Computed values

Q: What does r2SCAN give for Ag2CdSiSe2Te2 [Pc]?
A: The hole mass (harmonic mean over directions) is 0.308 m_e and the energy relative to the Fmm2 order is -7.605 meV/atom.

Task: estimate the mBJ result for LaSF [P4/nmm] (-0.5% biaxial strain in the (001) plane).
Answer: hole mass (harmonic mean over directions) 1.408 m_e

Q: What does N12 give for C8H18N4O6 [P21/c] (at 1 GPa)?
A: The hole mass (harmonic mean over directions) is 6.110 m_e.

Q: What does PBEsol give for Al4N6ScY [Pm]?
A: The hole mass (harmonic mean over directions) is 0.424 m_e.

Task: estimate the r2SCAN result for RbLiCuP [P21/m].
Answer: hole mass (harmonic mean over directions) 0.297 m_e

Q: What does r2SCAN give for Na2AlBO4 [I-4] (remark: doubtful)?
A: The hole mass (harmonic mean over directions) is 2.484 m_e.

Q: What does r2SCAN give for MgTe7Zn6 [R3m]?
A: The hole mass (harmonic mean over directions) is 0.278 m_e.

Q: What does r2SCAN+D3(BJ) give for AtCl2F3Si [Cmce] (at 0.5 GPa)?
A: The hole mass (harmonic mean over directions) is 1.210 m_e.

Q: What does TASK give for Cu3SSe3V [R3m]?
A: The hole mass (harmonic mean over directions) is 0.687 m_e.

Task: estimate the LDA result for SnC [P63mc].
Answer: hole mass (harmonic mean over directions) 0.245 m_e

Task: estimate the rVV10 result for C16H11BrO [P2_1/c] (at 1 GPa).
Answer: hole mass (harmonic mean over directions) 3.408 m_e

Task: estimate the PBEsol result for Bi2GeO5 [Cmc2_1].
Answer: hole mass (harmonic mean over directions) 1.467 m_e

Task: estimate the r2SCAN+D3(BJ) result for AsS2 [C2/m] (+2% uniaxial strain along [010], other dimensions held).
Answer: hole mass (harmonic mean over directions) 0.415 m_e, energy relative to the unstrained cell 2.445 meV/atom and uniaxial stress, positive in tension 1.780 GPa

Task: estimate the LAK result for HLiTe [Pmc2_1] (+2.25% biaxial strain in the (100) plane).
Answer: hole mass (harmonic mean over directions) 0.621 m_e

Task: estimate the r2SCAN result for AgCr2O8Sc [I-4m2] (at 8 GPa).
Answer: hole mass (harmonic mean over directions) 1.834 m_e

Q: What does r2SCAN+D3(BJ)-ATM give for HfO8Ti3 [Immm] (-0.8% uniaxial strain along [100])?
A: The hole mass (harmonic mean over directions) is 2.456 m_e, the energy relative to the unstrained cell is 0.896 meV/atom and the uniaxial stress, positive in tension is -3.312 GPa.